Calculated properties

r2SCAN predicts that the (10-10) surface plane of hexagonal Pt5Ba (P6/mmm) (alt. termination) has a surface energy per unit area of 1.5 J/m².
r2SCAN gives the (001) surface plane of tetragonal ordered PaCBr0.5Cl0.5 (P4mm) a surface energy per unit area of 0.1 J/m².
r2SCAN predicts that the (0001) surface of CaAcNi4 (P6/mmm) has a surface energy per unit area of 1.2 J/m².
PBE predicts that the (110) surface plane of tetragonal IrBa (P4/nmm) (remark: perhaps lowered by a distortion) has a surface energy per unit area of 0.2 J/m².
PBE predicts that the (001) surface plane of tetragonal Ni2CsP2 (I4/mmm) (spin-restricted) has a surface energy per unit area of 0.3 J/m².
PBE predicts that the (010) surface plane of triclinic Li2Cs7Si2O8 (P-1) has a surface energy per unit area of 0.1 J/m².
r²SCAN+rVV10 gives the (01-12) surface plane of rhombohedral AcCuO2 (R-3m) a surface energy per unit area of 0.7 J/m².
PBE gives the (0001) surface of RbTa2Se4 (P-6m2) (another cut) a surface energy per unit area of 0.4 J/m².
r2SCAN gives the (20-1) surface of Ca2RhSi2 (C2/m) a surface energy per unit area of 0.6 J/m².
PBE predicts that the (001) surface plane of orthorhombic CaBaSi (Pnma) has a surface energy per unit area of 0.6 J/m².
PBE predicts that the (100) surface plane of CsCl-type BePd has a surface energy per unit area of 1.8 J/m².
r2SCAN predicts that the (112) surface plane of tetragonal PtNiGe (P4/nmm) (spin-restricted) has a surface energy per unit area of 1.4 J/m².
r2SCAN gives the (10-17) surface of YThN2 (R-3m) a surface energy per unit area of 1.4 J/m².
PBE predicts that the (100) surface of Cs2Li5Pt10 (Amm2) has a surface energy per unit area of 0.2 J/m².
r2SCAN gives the (100) surface plane of half-Heusler PtMgSb a surface energy per unit area of 1.2 J/m².
r2SCAN predicts that the (211) surface plane of tetragonal GaZr2 (I4/mcm) has a surface energy per unit area of 1.8 J/m².
r²SCAN+rVV10 predicts that the (111) surface plane of cubic PbAuY (F-43m) has a surface energy per unit area of 1.3 J/m².
PBE gives the (010) surface of CsNi2Cu2Se2 (Cmmm) (another cut, no spin) a surface energy per unit area of 0.5 J/m².
r²SCAN+rVV10 predicts that the (0001) surface of Na2LaPt2 (P-3m1) has a surface energy per unit area of 0.5 J/m².
r2SCAN gives the (001) surface plane of tetragonal Pd6P (P4/mmm) a surface energy per unit area of 1.4 J/m².
r2SCAN gives the (11-21) surface plane of hexagonal ZnNi2Mg3Ac3 (P-62m) (spin-restricted) a surface energy per unit area of 0.8 J/m².
r²SCAN+rVV10 gives the (111) surface of RbLi2Sb (Fm-3m) (another cut) (remark: may be polar) a surface energy per unit area of 0.4 J/m².
r²SCAN+rVV10 predicts that the (10-13) surface of 4H-PbI2 (P63mc) has a surface energy per unit area of 0.3 J/m².
r2SCAN gives the (211) surface plane of cubic GaZrAu2 (Fm-3m) a surface energy per unit area of 1.1 J/m².
PBE predicts that the (001) surface plane of tetragonal ZrYSb (P4/nmm) has a surface energy per unit area of 0.8 J/m².
PBE predicts that the (311) surface plane of C15 Mg2Th has a surface energy per unit area of 1.0 J/m².
r2SCAN gives the (0001) surface plane of hcp Zn a surface energy per unit area of 0.4 J/m². When it is measured, the surface energy is 0.4 J/m² (single crystal, (0001) face, 298 K, approximate value, cleavage).
r²SCAN+rVV10 predicts that the (10-11) surface plane of rhombohedral CoRbS2 (R-3m) (spin-restricted) has a surface energy per unit area of 0.5 J/m².
r²SCAN+rVV10 predicts that the (110) surface plane of pre-perovskite TiPbO3 has a surface energy per unit area of 0.6 J/m².
r2SCAN predicts that the (0001) surface plane of trigonal Al2Au4V2C (P-3m1) has a surface energy per unit area of 0.8 J/m².
r2SCAN predicts that the (001) surface of LaOs2Si2 (I4/mmm) (another cut) has a surface energy per unit area of 1.5 J/m².
r²SCAN+rVV10 predicts that the (0001) surface of PtTe (R-3m) has a surface energy per unit area of 0.3 J/m².